## C7H10O5 in P21, at 6 GPa
HSE06+D3(BJ) results
lowest optical phonon at the zone centre (negative if imaginary): 67.20 cm⁻¹